Calculated properties

rhombohedral Al4C3 (space group R-3m) by r2SCAN, without spin-orbit coupling, over all directions => CBM effective mass 0.38 m₀